Calculated properties

Mo bicrystal (bcc) with C interstitial at its asymmetric Σ27 (1 4̄ 1)/(1̄1 4̄ 5) boundary, 35.4°, site ranked 36 of 67 from the most stable by a learned potential, 0.79 solute atoms per nm² / RPBE (remark: not checked against measurements) / segregation energy E_seg, referenced to the lowest-energy site in bulk Mo (negative means segregation is favorable) -0.93 eV